| compound | space group | method | G-modulus [GPa] | Young's modulus E [GPa] |
|---|---|---|---|---|
| ThTaN3 | Pnma | DFT-PBEsol | 72 | 189 |
| Bi3AsO6 | P-1 | DFT-r2SCAN | 25 | 64 |
| NiIrSi | F-43m | DFT-r2SCAN | 88 | 234 |
| AgRh3V2O10 | R-3m | r2SCAN+rVV10 | 19 | 53 |
| Ba5In3HfTa3O18 | P1 | DFT-r2SCAN | 89 | 226 |
| SiSe2 | P42/nmc | DFT-r2SCAN | 14 | 35 |
| BaAg3Al2 | Cmcm | DFT-r2SCAN | 27 | 71 |
| PtSiS | P213 | DFT-PBEsol | 89 | 228 |